We ran hybrid DFT (HSE06) on GeN₂OTi (Cc, monoclinic) and found that its calculated band gap is 4.0 eV. We ran PET-OMat-S (machine-learned potential) on Ta2VFe2Co (C2/m) and found that its transverse speed of sound in a polycrystal is 2.596 km/s and its elastic Debye temperature is 365.2 K. When Fe₃Ti₂Y (P4/mmm, tetragonal) is calculated with DFT (r2SCAN), the formation energy is 0.1 eV/atom. When GaPSi (R3m, rhombohedral) is calculated with DFT (PBEsol), the calculated band gap is 0.9 eV.